Within DFT (LDA), tetragonal ScPd4InGa2 [P4/mmm] is found to have a density of states within about 0.2 eV of the Fermi energy of 0.460 states/eV per atom.

tetragonal Ta2Ir [I4/mmm] (on the lattice of Zr2Ir) was studied in DFT-r2SCAN, where its density of states within about 0.2 eV of the Fermi energy equals 1.064 states/eV per atom, its average electron speed at the Fermi level equals 4.009 10⁵ m/s, its Drude plasma energy ħω_p averaged over directions equals 5.423 eV, its ab-plane unscreened plasma frequency equals 5.734 eV, its c-axis Drude plasma frequency equals 4.742 eV and its orientation-averaged ρλ product equals 8.399 10⁻¹⁶ Ω m².